Task: estimate the r2SCAN+rVV10 with HSE06 band edges result for P63mc Ru7B3(0001) on P63/m Si3N4(0001) (remark: this method failed a lab check: a barrier's change between two metals on one substrate).
Answer: electron Schottky barrier 4.06 eV and hole Schottky barrier 1.73 eV